[DFT-PBEsol] BaFeCoP2 (space group I-4m2): a = 3.714 Å, cell parameter along the c axis = 12.38 Å, density ρ = 6.108 g cm⁻³, mean nearest-neighbour (NN) spacing = 2.399 Å
[DFT (r2SCAN)] NbTaHfC3 (space group P3m1): a = 3.202 Å, cell parameter along the c axis = 7.824 Å, density ρ = 11.67 g cm⁻³, mean nearest-neighbour (NN) spacing = 2.249 Å, minimum first-shell coordination distance d_min of C = 2.221 Å, first-shell C bond distance (max.) = 2.304 Å